transition-state theory on rev-vdW-DF2//r²SCAN+rVV10 (no better than guessing on published processes) predicts that the initial uptake of tricarbonyl(cycloheptatriene)molybdenum with no inhibitor on bare Mo(110) versus methylated amorphous SiO2 (a model of SiOCH), with 2.8 Si-CH3 and 1.4 OH per nm² (precursor at 10 Pa) (remark: this method missed its lab check on sticking probabilities; first steps on ideal surfaces, not a film's selectivity; one patch of a glass that a learned potential made; the limits are for a further step that takes 1 s or no time; the slab may have a lower form; this approach missed its lab check on selectivity; uptake on Mo(110) may be too high; uptake on SiOCH may be too low) has a lower limit of log10 r_uptake(Mo(110)) − log10 r_uptake(SiOCH) at 150 °C of 8.4, a lower limit of log10 r_uptake(Mo(110)) − log10 r_uptake(SiOCH) at 250 °C of 8.1, a lower limit of log10 r_uptake(Mo(110)) − log10 r_uptake(SiOCH) at 350 °C of 7.8, an upper estimate of log10 of the uptake rate on Mo(110) relative to SiOCH at 150 °C of 14.7, an upper estimate of log10 of the uptake rate on Mo(110) relative to SiOCH at 250 °C of 15.5 and an upper estimate of log10 of the uptake rate on Mo(110) relative to SiOCH at 350 °C of 14.4.